DFT results

WSeS [P-6m2] was studied in r2SCAN, where its K0 equals 40 GPa.

Within r²SCAN+rVV10, ordered Mg0.8Zn0.2O [I4/m] is found to have a heat of formation of -2.74 eV atom⁻¹.